{"compound": "Nb10MnRe", "space_group": "I4/mmm, tetragonal", "method": "hybrid DFT (HSE06)", "formation energy per atom [eV/atom]": 0.04}
{"compound": "ScInS3", "space_group": "R3c", "system": "on the lattice of ScBiS3", "method": "DFT-PBEsol", "calculated smallest direct gap [eV]": 1.468}
{"compound": "Ti2ZrZn", "space_group": "P4mm", "method": "DFT (LDA)", "V/N [Å³/atom]": 16.7}
{"compound": "KCl2", "space_group": "C2/m, monoclinic", "method": "BEEF-vdW", "remark": "without LO-TO splitting", "ω_max(Γ) [cm-1]": 356}
{"compound": "In3AlP3Bi", "space_group": "R3m", "method": "DFT (LDA)", "calculated band-gap energy [eV]": 0.00}
{"compound": "Ca3BeN2O", "space_group": "P4/mmm, tetragonal", "method": "DFT (r2SCAN)", "formation energy per atom [eV/atom]": -1.73}
{"compound": "Ti6C", "space_group": "P-31m", "method": "MS0", "formation energy per atom [eV/atom]": -0.25}
{"compound": "SrRuP", "space_group": "P4/nmm, tetragonal", "system": "-1.6% equibiaxial strain in (001)", "method": "SCAN", "average DOS within approximately ±0.2 eV of the Fermi level [states/eV per atom]": 0.501}
{"compound": "BaIr2As2", "space_group": "I4/mmm, tetragonal", "method": "vdW-DF3-opt2", "remark": "without LO-TO splitting", "ω_max(Γ) [cm-1]": 254}
{"compound": "B2AsP", "space_group": "P-4m2, tetragonal", "method": "DFT (r2SCAN)", "V/N [Å³/atom]": 12.6}
{"compound": "Ga4SnO8", "space_group": "C2/m, monoclinic", "method": "DFT-PBEsol", "formation energy per atom [eV/atom]": -1.88}
{"compound": "ordered In0.5Ga0.5SeI", "space_group": "Cm, monoclinic", "method": "HSE06+D3(BJ)", "calculated band-gap energy [eV]": 2.00}